With r²SCAN, we obtain for interstitial O near the interface of monoclinic HfO2(001) on amorphous SiO2 (0.3 Å into the monoclinic HfO2 from interface 2, bonded to 2 Si at charge +2, bonded to 2 Si at charge -2) (remark: one site in one model; a metastable level in HSE06; the defect moves or rebonds away from this site; the same calculation in HSE06 missed its lab check) a 0/-1 transition energy with respect to the valence-band top of monoclinic HfO2 of 1.80 eV and a -1/-2 transition energy with respect to the valence-band top of monoclinic HfO2 of 1.50 eV.